GGA-PBEsol predicts that RuPt (P4/mmm, #123) has a formation enthalpy of 0.07 eV/atom.